Relaxed structures from a DFT study of W substituting for Al at the coincidence interface of Al-terminated θ-CuAl2(001) with Ta-terminated WC-type TaN(0001)

They can include metastable forms and reference structures, such as a clean host or a free molecule. Learned potentials proposed many of the starting structures, and made any amorphous part.

A slab (Al61Cu31N45Ta60W), relaxed in r2SCAN with the first 48 atoms held:
198
Lattice="6.0007 6.0007 0 -12.0015 6.0007 0 0 0 35.52" pbc="T T F"
N 1.68 2.054 13.746
N -9.531 5.256 13.701
N -1.928 5.659 13.749
N 5.671 6.046 13.747
N -4.745 6.469 13.737
N -7.523 7.259 13.728
N -5.535 9.249 13.729
N -1.137 2.862 13.8
N -3.934 3.651 13.75
N 3.668 4.057 13.757
N -6.737 4.447 13.77
N 0.883 4.844 13.791
N 2.879 6.842 13.792
N 0.071 7.654 13.776
N -2.721 8.462 13.771
Ta -2.366 4.076 15.233
Ta -5.137 4.861 15.187
Ta -7.973 5.676 15.172
Ta -0.339 6.023 15.22
Ta -10.721 6.429 15.155
Ta -3.154 6.846 15.186
Ta 1.687 8.048 15.224
Ta -8.712 8.436 15.191
Ta -3.969 9.682 15.174
Ta -6.727 10.421 15.196
Ta -1.525 1.22 15.271
Ta 0.488 3.234 15.269
Ta 2.478 5.23 15.32
Ta -5.948 7.657 15.251
Ta -1.124 8.832 15.311
Cu -6.841 4.748 17.242
Cu -3.059 8.53 17.239
Cu -9.945 7.494 17.337
Cu -5.804 11.642 17.342
Cu -2.603 2.602 17.419
Cu -0.912 4.29 17.423
Al -4.739 3.614 17.632
Al -9.335 5.018 17.601
Al -1.927 6.425 17.613
Al -4.758 6.456 17.589
Al 0.818 6.852 17.598
Al -8.035 9.699 17.561
Al -7.471 7.071 17.698
Al -5.394 9.16 17.7
Al -0.283 1.967 17.804
Al 1.44 4.119 17.8
Al 3.557 6.237 17.795
Al -1.16 8.836 18.72
Ta -1.534 1.257 6.513
Ta 0.467 3.257 6.513
Ta -2.331 4.054 6.514
Ta -5.13 4.853 6.507
Ta 2.467 5.257 6.514
Ta -7.932 5.655 6.5
Ta -0.33 6.055 6.515
Ta -10.735 6.457 6.503
Ta -3.13 6.854 6.507
Ta -5.932 7.655 6.5
Ta 1.67 8.055 6.515
Ta -8.734 8.458 6.504
Ta -1.129 8.854 6.508
Ta -3.931 9.655 6.5
Ta -6.734 10.458 6.504
N 1.665 2.059 7.98
N -1.133 2.856 7.989
N -3.932 3.654 7.987
N 3.666 4.058 7.981
N -6.732 4.454 7.979
N 0.868 4.856 7.99
N -9.534 5.257 7.973
N -1.931 5.655 7.987
N 5.665 6.058 7.98
N -4.732 6.455 7.978
N 2.868 6.856 7.99
N -7.534 7.257 7.973
N 0.069 7.655 7.988
N -2.731 8.455 7.979
N -5.534 9.258 7.973
Ta -1.528 1.251 9.416
Ta 0.472 3.252 9.415
Ta -2.326 4.05 9.414
Ta -5.126 4.849 9.405
Ta 2.473 5.251 9.417
Ta -7.927 5.65 9.396
Ta -0.326 6.05 9.416
Ta -10.729 6.452 9.398
Ta -3.125 6.85 9.405
Ta -5.927 7.65 9.397
Ta 1.674 8.05 9.416
Ta -8.729 8.452 9.401
Ta -1.125 8.849 9.409
Ta -3.926 9.65 9.396
Ta -6.729 10.452 9.401
N -9.531 5.253 10.846
N 1.668 2.058 10.859
N -1.13 2.853 10.879
N -3.93 3.651 10.87
N 3.667 4.057 10.863
N -6.73 4.449 10.861
N 0.871 4.853 10.88
N -1.928 5.653 10.87
N 5.666 6.056 10.86
N -4.731 6.454 10.858
N 2.871 6.853 10.88
N -7.53 7.255 10.851
N 0.071 7.653 10.875
N -2.726 8.454 10.861
N -5.531 9.254 10.851
Ta -1.528 1.252 12.337
Ta 0.471 3.251 12.336
Ta -2.327 4.05 12.325
Ta -5.129 4.849 12.31
Ta 2.473 5.251 12.34
Ta -7.926 5.649 12.295
Ta -0.324 6.051 12.329
Ta -10.73 6.453 12.293
Ta -3.126 6.852 12.31
Ta -5.928 7.652 12.303
Ta 1.673 8.048 12.329
Ta -8.728 8.453 12.304
Ta -1.126 8.85 12.333
Ta -3.925 9.65 12.295
Ta -6.73 10.452 12.305
Cu -3.779 1.987 19.339
Cu -9.176 8.392 19.337
Cu -6.734 10.852 19.317
Cu -0.329 5.45 19.353
Cu -6.337 5.279 19.453
Cu -3.565 8.023 19.453
Al -2.276 3.943 19.847
Al -10.63 6.29 19.889
Al -1.504 1.147 20.379
Al 0.53 3.176 20.398
Al -8.678 4.358 20.628
Al -5.527 3.154 20.716
Al 3.404 4.263 20.713
Al -4.252 5.975 20.679
Al 1.568 6.092 20.676
Al -7.418 7.222 20.674
Al -1.465 7.209 20.735
Al -5.48 9.164 20.653
Cu -3.453 2.205 21.698
Cu -0.544 5.127 21.723
Cu -9.538 8.08 21.689
Cu -6.437 11.232 21.668
Cu -6.526 5.188 21.826
Cu -3.479 8.214 21.83
Al -4.402 4.271 22.846
Al 0.407 1.242 22.857
Al 1.493 4.153 22.905
Al 3.445 6.139 22.873
Al -2.549 6.152 22.947
Al 0.486 7.152 22.896
Al -5.528 7.276 22.949
Al -7.513 9.146 22.904
Al -1.481 3.18 22.974
Al -8.59 6.076 23.008
Al -1.425 9.114 22.978
Al -4.515 10.163 23.082
Cu -3.535 2.225 24.078
Cu -9.565 8.123 24.143
Cu -6.581 11.229 24.109
Cu -6.381 5.25 24.215
Cu -0.527 5.206 24.219
Cu -3.49 8.154 24.312
Cu -6.005 8.931 24.884
Al 0.455 3.146 25.235
Al 1.695 5.839 25.231
Al -10.513 6.062 25.19
Al -1.573 1.153 25.277
Al -8.354 4.192 25.265
Al -7.672 7.097 25.448
Al -0.257 7.901 25.394
Al 3.627 3.947 25.492
Al -4.495 4.202 25.466
Al -2.347 6.207 25.594
Cu -2.007 3.613 25.702
Al -4.937 6.904 25.888
Cu -3.848 1.986 26.41
Cu -4.352 9.681 26.546
Cu -6.527 5.161 26.686
Cu -9.671 7.962 26.74
Cu -6.473 11.24 26.661
Al -6.579 8.866 27.443
Al -0.156 1.899 27.607
Al 1.728 4.131 27.586
Al -0.925 4.661 27.7
W -3.581 5.25 27.706
Al 3.548 6.169 27.729
Al -5.489 3.264 27.941
Al -10.424 5.793 27.895
Al 0.943 6.597 27.966
Al -1.598 7.23 27.991
Al -2.283 9.932 27.99
Al -8.019 6.725 28.223
Al -4.09 7.842 28.276
Al -2.653 2.813 28.429
Al -5.775 5.858 29.021

A slab (Al61Cu31N45Ta60W), relaxed in r2SCAN with the first 48 atoms held:
198
Lattice="6.0007 6.0007 0 -12.0015 6.0007 0 0 0 35.52" pbc="T T F"
N 1.68 2.054 13.746
N -9.531 5.256 13.701
N -1.928 5.659 13.749
N 5.671 6.046 13.747
N -4.745 6.469 13.737
N -7.523 7.259 13.728
N -5.535 9.249 13.729
N -1.137 2.862 13.8
N -3.934 3.651 13.75
N 3.668 4.057 13.757
N -6.737 4.447 13.77
N 0.883 4.844 13.791
N 2.879 6.842 13.792
N 0.071 7.654 13.776
N -2.721 8.462 13.771
Ta -2.366 4.076 15.233
Ta -5.137 4.861 15.187
Ta -7.973 5.676 15.172
Ta -0.339 6.023 15.22
Ta -10.721 6.429 15.155
Ta -3.154 6.846 15.186
Ta 1.687 8.048 15.224
Ta -8.712 8.436 15.191
Ta -3.969 9.682 15.174
Ta -6.727 10.421 15.196
Ta -1.525 1.22 15.271
Ta 0.488 3.234 15.269
Ta 2.478 5.23 15.32
Ta -5.948 7.657 15.251
Ta -1.124 8.832 15.311
Cu -6.841 4.748 17.242
Cu -3.059 8.53 17.239
Cu -9.945 7.494 17.337
Cu -5.804 11.642 17.342
Cu -2.603 2.602 17.419
Cu -0.912 4.29 17.423
Al -4.739 3.614 17.632
Al -9.335 5.018 17.601
Al -1.927 6.425 17.613
Al -4.758 6.456 17.589
Al 0.818 6.852 17.598
Al -8.035 9.699 17.561
Al -7.471 7.071 17.698
Al -5.394 9.16 17.7
Al -0.283 1.967 17.804
Al 1.44 4.119 17.8
Al 3.557 6.237 17.795
Al -1.16 8.836 18.72
Ta -1.534 1.257 6.514
Ta 0.467 3.257 6.513
Ta -2.331 4.054 6.514
Ta -5.13 4.853 6.507
Ta 2.467 5.257 6.514
Ta -7.932 5.655 6.5
Ta -0.331 6.055 6.515
Ta -10.735 6.458 6.503
Ta -3.13 6.854 6.507
Ta -5.932 7.655 6.5
Ta 1.669 8.055 6.515
Ta -8.734 8.458 6.504
Ta -1.129 8.854 6.508
Ta -3.931 9.655 6.5
Ta -6.734 10.458 6.504
N 1.665 2.059 7.98
N -1.133 2.856 7.99
N -3.932 3.654 7.987
N 3.665 4.059 7.981
N -6.732 4.454 7.979
N 0.868 4.856 7.99
N -9.534 5.257 7.973
N -1.931 5.655 7.987
N 5.665 6.059 7.98
N -4.732 6.455 7.978
N 2.867 6.856 7.99
N -7.534 7.258 7.973
N 0.069 7.655 7.988
N -2.731 8.455 7.979
N -5.534 9.258 7.973
Ta -1.528 1.251 9.416
Ta 0.472 3.252 9.416
Ta -2.326 4.05 9.415
Ta -5.126 4.849 9.405
Ta 2.473 5.252 9.417
Ta -7.927 5.65 9.396
Ta -0.326 6.05 9.416
Ta -10.729 6.452 9.399
Ta -3.126 6.85 9.405
Ta -5.927 7.651 9.397
Ta 1.674 8.05 9.416
Ta -8.729 8.453 9.401
Ta -1.125 8.849 9.409
Ta -3.927 9.65 9.396
Ta -6.729 10.452 9.401
N -9.531 5.253 10.846
N 1.667 2.058 10.859
N -1.13 2.853 10.879
N -3.93 3.651 10.87
N 3.667 4.057 10.863
N -6.73 4.449 10.861
N 0.871 4.853 10.88
N -1.928 5.653 10.87
N 5.666 6.056 10.86
N -4.731 6.454 10.858
N 2.871 6.853 10.881
N -7.53 7.255 10.851
N 0.07 7.653 10.875
N -2.726 8.454 10.861
N -5.532 9.254 10.851
Ta -1.528 1.252 12.337
Ta 0.471 3.251 12.337
Ta -2.327 4.05 12.325
Ta -5.129 4.849 12.311
Ta 2.473 5.251 12.34
Ta -7.926 5.649 12.295
Ta -0.324 6.051 12.329
Ta -10.73 6.453 12.293
Ta -3.126 6.853 12.31
Ta -5.928 7.652 12.303
Ta 1.673 8.048 12.33
Ta -8.728 8.453 12.305
Ta -1.126 8.851 12.333
Ta -3.925 9.65 12.295
Ta -6.73 10.452 12.306
Cu -3.775 1.966 19.343
Cu -9.142 8.377 19.317
Cu -6.702 10.836 19.312
Cu -6.319 5.24 19.449
Cu -0.317 5.469 19.363
Cu -3.553 8.016 19.464
Al -2.274 3.943 19.848
Al -10.588 6.273 19.936
Al -1.473 1.137 20.364
Al 0.558 3.167 20.377
Al -2.662 10.271 20.645
Al -5.499 3.144 20.74
Al 3.388 4.301 20.653
Al -4.276 5.963 20.668
Al 1.553 6.125 20.748
Al -7.392 7.182 20.654
Al -5.459 9.134 20.659
Al -1.469 7.226 20.783
Cu -3.403 2.209 21.701
Cu -0.533 5.108 21.72
Cu -9.501 8.075 21.654
Cu -6.393 11.216 21.654
Cu -6.472 5.166 21.824
Cu -3.523 8.116 21.888
Al -7.457 9.165 22.737
Al 0.461 1.248 22.79
Al 1.56 4.144 22.88
Al -4.369 4.18 22.947
Al -8.579 6.023 22.924
Al 3.526 6.143 22.876
Al -1.412 3.126 22.955
Al -2.528 6.071 22.983
Al 0.487 7.234 22.989
Al -1.499 9.11 22.999
Al -5.583 7.206 23.055
Al -4.487 10.079 23.146
Cu -3.408 2.125 24.122
Cu -9.411 8.137 24.108
Cu -6.494 11.227 24.101
Cu -6.406 5.077 24.202
Cu -0.428 5.149 24.164
Cu -3.586 8.019 24.425
Cu -6.497 8.917 24.934
Al -10.464 6.201 25.11
Al -1.35 7.259 25.127
Al 0.534 3.077 25.209
Al 3.411 4.271 25.178
Al -1.414 1.201 25.293
Al -5.311 3.064 25.316
Al -3.831 5.465 25.282
Al 1.586 6.184 25.357
Al -7.708 6.754 25.449
Cu -2.026 3.686 25.523
Al -1.988 9.853 25.694
Cu -4.419 9.816 25.943
Al -5.25 7.479 26.367
Cu -6.003 5.132 26.648
Cu -6.236 11.303 26.649
Cu -3.458 2.008 26.742
Al -0.543 5.285 26.713
Cu -9.433 7.901 26.812
Al -7.348 9.275 27.427
Al 1.767 4.046 27.513
W -0.509 8.064 27.452
Al 0.193 1.625 27.603
Al -9.706 5.477 27.605
Al -3.104 8.292 27.629
Al 3.754 6.006 27.66
Al -1.804 3.412 28.111
Al -4.539 3.625 28.202
Al -7.343 6.813 28.248
Al 1.283 6.498 28.344
Al -7.321 4.235 28.619
Al -4.678 6.219 28.692
Al -1.842 6.155 28.791

A slab (Al62Cu31N45Ta60), relaxed in r2SCAN with the first 48 atoms held:
198
Lattice="6.0007 6.0007 0 -12.0015 6.0007 0 0 0 35.52" pbc="T T F"
N 1.68 2.054 13.746
N -9.531 5.256 13.701
N -1.928 5.659 13.749
N 5.671 6.046 13.747
N -4.745 6.469 13.737
N -7.523 7.259 13.728
N -5.535 9.249 13.729
N -1.137 2.862 13.8
N -3.934 3.651 13.75
N 3.668 4.057 13.757
N -6.737 4.447 13.77
N 0.883 4.844 13.791
N 2.879 6.842 13.792
N 0.071 7.654 13.776
N -2.721 8.462 13.771
Ta -2.366 4.076 15.233
Ta -5.137 4.861 15.187
Ta -7.973 5.676 15.172
Ta -0.339 6.023 15.22
Ta -10.721 6.429 15.155
Ta -3.154 6.846 15.186
Ta 1.687 8.048 15.224
Ta -8.712 8.436 15.191
Ta -3.969 9.682 15.174
Ta -6.727 10.421 15.196
Ta -1.525 1.22 15.271
Ta 0.488 3.234 15.269
Ta 2.478 5.23 15.32
Ta -5.948 7.657 15.251
Ta -1.124 8.832 15.311
Cu -6.841 4.748 17.242
Cu -3.059 8.53 17.239
Cu -9.945 7.494 17.337
Cu -5.804 11.642 17.342
Cu -2.603 2.602 17.419
Cu -0.912 4.29 17.423
Al -4.739 3.614 17.632
Al -9.335 5.018 17.601
Al -1.927 6.425 17.613
Al -4.758 6.456 17.589
Al 0.818 6.852 17.598
Al -8.035 9.699 17.561
Al -7.471 7.071 17.698
Al -5.394 9.16 17.7
Al -0.283 1.967 17.804
Al 1.44 4.119 17.8
Al 3.557 6.237 17.795
Al -1.16 8.836 18.72
Ta -1.534 1.257 6.514
Ta 0.467 3.257 6.513
Ta -2.331 4.055 6.514
Ta -5.13 4.853 6.507
Ta 2.467 5.257 6.514
Ta -7.932 5.655 6.5
Ta -0.331 6.055 6.515
Ta -10.735 6.458 6.503
Ta -3.13 6.854 6.507
Ta -5.932 7.655 6.5
Ta 1.669 8.055 6.515
Ta -8.735 8.458 6.504
Ta -1.129 8.854 6.508
Ta -3.931 9.655 6.5
Ta -6.734 10.458 6.504
N 1.665 2.059 7.98
N -1.133 2.856 7.989
N -3.932 3.654 7.987
N 3.665 4.059 7.981
N -6.732 4.454 7.979
N 0.867 4.856 7.99
N -9.534 5.257 7.973
N -1.931 5.655 7.987
N 5.665 6.059 7.98
N -4.732 6.455 7.978
N 2.867 6.856 7.99
N -7.534 7.258 7.973
N 0.069 7.655 7.988
N -2.731 8.455 7.979
N -5.534 9.258 7.973
Ta -1.528 1.251 9.416
Ta 0.472 3.252 9.416
Ta -2.326 4.05 9.414
Ta -5.126 4.849 9.405
Ta 2.473 5.252 9.417
Ta -7.927 5.65 9.396
Ta -0.326 6.05 9.416
Ta -10.729 6.452 9.399
Ta -3.126 6.85 9.405
Ta -5.927 7.651 9.397
Ta 1.674 8.05 9.416
Ta -8.729 8.453 9.401
Ta -1.125 8.849 9.409
Ta -3.927 9.65 9.396
Ta -6.729 10.452 9.401
N -9.531 5.253 10.846
N 1.667 2.058 10.859
N -1.131 2.853 10.879
N -3.93 3.651 10.87
N 3.667 4.057 10.863
N -6.73 4.449 10.861
N 0.871 4.853 10.88
N -1.928 5.653 10.87
N 5.666 6.056 10.86
N -4.731 6.454 10.858
N 2.87 6.853 10.88
N -7.53 7.255 10.851
N 0.07 7.653 10.875
N -2.726 8.454 10.861
N -5.532 9.254 10.851
Ta -1.529 1.252 12.337
Ta 0.471 3.251 12.336
Ta -2.327 4.05 12.325
Ta -5.129 4.849 12.311
Ta 2.473 5.251 12.34
Ta -7.926 5.649 12.295
Ta -0.324 6.051 12.329
Ta -10.731 6.453 12.293
Ta -3.126 6.853 12.311
Ta -5.928 7.652 12.303
Ta 1.673 8.048 12.33
Ta -8.728 8.454 12.305
Ta -1.126 8.851 12.333
Ta -3.925 9.65 12.295
Ta -6.73 10.452 12.306
Cu -3.778 1.958 19.345
Cu -9.143 8.383 19.324
Cu -6.718 10.841 19.306
Cu -0.306 5.461 19.359
Cu -6.325 5.242 19.462
Cu -3.551 7.972 19.458
Al -2.269 3.937 19.836
Al -10.597 6.272 19.908
Al -1.472 1.146 20.362
Al 0.553 3.16 20.383
Al -5.467 9.129 20.632
Al -2.66 10.277 20.622
Al -5.508 3.139 20.734
Al 3.422 4.266 20.7
Al -4.268 5.931 20.704
Al -7.378 7.185 20.673
Al 1.558 6.108 20.754
Al -1.463 7.224 20.778
Cu -6.386 11.225 21.641
Cu -3.423 2.191 21.699
Cu -0.524 5.111 21.714
Cu -9.496 8.055 21.653
Cu -6.481 5.147 21.855
Cu -3.515 8.13 21.869
Al 0.461 1.252 22.824
Al -7.42 9.12 22.82
Al -1.433 3.139 22.928
Al 1.572 4.139 22.881
Al 3.531 6.133 22.882
Al -4.4 4.151 22.969
Al -8.554 6.024 22.95
Al -2.53 6.05 22.968
Al 0.438 7.243 23.004
Al -5.526 7.176 23.068
Al -1.55 9.126 23.051
Al -4.481 10.108 23.076
Cu -3.458 2.121 24.09
Cu -9.48 8.106 24.084
Cu -6.473 11.277 24.076
Cu -0.403 5.161 24.163
Cu -6.434 5.056 24.27
Cu -3.599 8.118 24.446
Cu -6.085 9.009 24.893
Al -10.28 6.028 25.11
Al -1.371 1.3 25.24
Al 0.559 3.112 25.211
Al 3.541 4.135 25.17
Al -4.013 5.618 25.164
Al -1.434 7.175 25.153
Al 1.688 6.053 25.284
Al -7.523 7.032 25.316
Al -5.393 3.049 25.409
Cu -2.169 3.872 25.401
Al -2.061 9.85 25.785
Cu -4.364 9.77 26.389
Cu -3.447 2.012 26.544
Al -5.122 7.502 26.649
Cu -6.187 11.4 26.581
Cu -6.107 5.229 26.675
Cu -9.348 7.956 26.717
Al -0.469 5.195 26.756
Al -7.139 9.326 27.384
Al 1.907 4.115 27.47
Al 0.284 1.675 27.552
Al -2.912 5.817 27.643
Al 3.784 6.068 27.553
Al -0.953 7.818 27.657
Al -9.785 5.614 27.792
Al -1.847 3.207 27.901
Al -4.67 3.555 28.071
Al 1.305 6.641 28.14
Al -7.486 6.887 28.135
Al -3.377 8.619 28.401
Al -7.279 4.297 28.783
Al -5.172 6.04 29.128

A slab (Al61Cu31N45Ta60W), relaxed in r2SCAN with the first 48 atoms held:
198
Lattice="6.0007 6.0007 0 -12.0015 6.0007 0 0 0 35.52" pbc="T T F"
N 1.68 2.054 13.746
N -9.531 5.256 13.701
N -1.928 5.659 13.749
N 5.671 6.046 13.747
N -4.745 6.469 13.737
N -7.523 7.259 13.728
N -5.535 9.249 13.729
N -1.137 2.862 13.8
N -3.934 3.651 13.75
N 3.668 4.057 13.757
N -6.737 4.447 13.77
N 0.883 4.844 13.791
N 2.879 6.842 13.792
N 0.071 7.654 13.776
N -2.721 8.462 13.771
Ta -2.366 4.076 15.233
Ta -5.137 4.861 15.187
Ta -7.973 5.676 15.172
Ta -0.339 6.023 15.22
Ta -10.721 6.429 15.155
Ta -3.154 6.846 15.186
Ta 1.687 8.048 15.224
Ta -8.712 8.436 15.191
Ta -3.969 9.682 15.174
Ta -6.727 10.421 15.196
Ta -1.525 1.22 15.271
Ta 0.488 3.234 15.269
Ta 2.478 5.23 15.32
Ta -5.948 7.657 15.251
Ta -1.124 8.832 15.311
Cu -6.841 4.748 17.242
Cu -3.059 8.53 17.239
Cu -9.945 7.494 17.337
Cu -5.804 11.642 17.342
Cu -2.603 2.602 17.419
Cu -0.912 4.29 17.423
Al -4.739 3.614 17.632
Al -9.335 5.018 17.601
Al -1.927 6.425 17.613
Al -4.758 6.456 17.589
Al 0.818 6.852 17.598
Al -8.035 9.699 17.561
Al -7.471 7.071 17.698
Al -5.394 9.16 17.7
Al -0.283 1.967 17.804
Al 1.44 4.119 17.8
Al 3.557 6.237 17.795
Al -1.16 8.836 18.72
Ta -1.534 1.257 6.514
Ta 0.467 3.257 6.514
Ta -2.331 4.054 6.514
Ta -5.13 4.853 6.507
Ta 2.467 5.257 6.514
Ta -7.932 5.655 6.5
Ta -0.331 6.055 6.515
Ta -10.735 6.458 6.503
Ta -3.13 6.854 6.507
Ta -5.932 7.655 6.5
Ta 1.669 8.055 6.515
Ta -8.735 8.458 6.504
Ta -1.129 8.854 6.508
Ta -3.931 9.655 6.5
Ta -6.734 10.458 6.504
N 1.665 2.059 7.98
N -1.133 2.856 7.99
N -3.932 3.654 7.987
N 3.665 4.059 7.981
N -6.732 4.454 7.979
N 0.867 4.856 7.99
N -9.534 5.257 7.973
N -1.931 5.655 7.987
N 5.665 6.059 7.98
N -4.732 6.455 7.978
N 2.867 6.856 7.99
N -7.534 7.258 7.973
N 0.069 7.655 7.988
N -2.731 8.455 7.979
N -5.534 9.258 7.974
Ta -1.528 1.251 9.416
Ta 0.472 3.252 9.416
Ta -2.326 4.05 9.415
Ta -5.126 4.849 9.405
Ta 2.473 5.252 9.417
Ta -7.927 5.65 9.396
Ta -0.326 6.05 9.416
Ta -10.729 6.452 9.399
Ta -3.126 6.85 9.405
Ta -5.927 7.651 9.397
Ta 1.674 8.05 9.416
Ta -8.729 8.453 9.401
Ta -1.125 8.849 9.41
Ta -3.927 9.65 9.396
Ta -6.729 10.452 9.402
N -9.531 5.253 10.846
N 1.668 2.058 10.859
N -1.131 2.853 10.879
N -3.93 3.651 10.87
N 3.667 4.057 10.863
N -6.73 4.449 10.861
N 0.871 4.853 10.88
N -1.928 5.653 10.87
N 5.666 6.056 10.86
N -4.731 6.454 10.858
N 2.87 6.853 10.881
N -7.53 7.255 10.851
N 0.07 7.653 10.875
N -2.726 8.454 10.861
N -5.532 9.254 10.851
Ta -1.529 1.252 12.338
Ta 0.471 3.252 12.337
Ta -2.327 4.05 12.325
Ta -5.129 4.849 12.311
Ta 2.473 5.251 12.34
Ta -7.926 5.649 12.295
Ta -0.324 6.051 12.329
Ta -10.731 6.454 12.293
Ta -3.126 6.853 12.311
Ta -5.928 7.652 12.303
Ta 1.673 8.048 12.33
Ta -8.728 8.453 12.305
Ta -1.126 8.851 12.333
Ta -3.926 9.65 12.296
Ta -6.73 10.452 12.306
Cu -3.784 1.96 19.331
Cu -9.162 8.403 19.331
Cu -6.707 10.829 19.327
Cu -0.312 5.452 19.351
Cu -6.287 5.257 19.456
Cu -3.561 8.009 19.458
Al -2.243 3.911 19.842
Al -10.611 6.296 19.899
Al -1.467 1.121 20.372
Al 0.551 3.164 20.403
Al -8.668 4.357 20.621
Al -5.504 3.15 20.735
Al -4.23 5.966 20.714
Al 1.596 6.069 20.693
Al -7.408 7.195 20.657
Al -1.468 7.204 20.747
Al -5.474 9.123 20.682
Al 3.461 4.228 20.759
Cu -3.406 2.188 21.665
Cu -0.506 5.125 21.717
Cu -9.509 8.072 21.678
Cu -6.382 11.207 21.682
Cu -6.452 5.206 21.83
Cu -3.477 8.198 21.858
Al 0.448 1.245 22.84
Al -1.46 3.142 22.919
Al 1.525 4.147 22.924
Al -4.298 4.242 22.912
Al 3.496 6.103 22.887
Al 0.465 7.206 22.9
Al -1.457 9.194 22.934
Al -8.546 6.077 23.002
Al -2.512 6.138 22.996
Al -7.42 9.106 22.951
Al -5.459 7.231 23.09
Al -4.461 10.151 23.103
Cu -3.503 2.039 24.059
Cu -9.508 8.116 24.119
Cu -6.533 11.259 24.113
Cu -6.447 5.188 24.206
Cu -0.53 5.18 24.201
Cu -3.477 8.161 24.382
Al -1.149 7.52 25.032
Cu -5.854 9.055 25.04
Al 0.383 3.08 25.157
Al -10.415 6.064 25.157
Al -1.533 1.231 25.302
Al -5.051 3.482 25.261
Cu -2.394 3.817 25.344
Al 3.483 4.111 25.282
Al 1.535 5.992 25.306
Al -7.47 7.16 25.344
Al -3.903 5.949 25.46
Al -2.387 10.063 25.585
Cu -3.721 1.952 26.628
Cu -6.332 5.196 26.595
Cu -6.348 11.3 26.634
Al -1.085 5.497 26.721
Cu -9.439 8.045 26.736
W -2.702 7.716 27.107
Cu -4.566 9.576 27.115
Al 1.415 4.137 27.445
Al -0.181 8.719 27.398
Al -7.155 9.153 27.429
Al 0.078 1.711 27.514
Al 3.525 5.925 27.536
Al -5.21 7.239 27.614
Al -10.166 5.841 27.811
Al -1.982 3.209 27.853
Al -7.716 6.671 28.165
Al 1.146 6.569 28.345
Al -3.328 5.46 28.438
Al -2.287 9.985 28.398
Al -5.874 4.92 29.08
Al -1.246 7.017 29.161
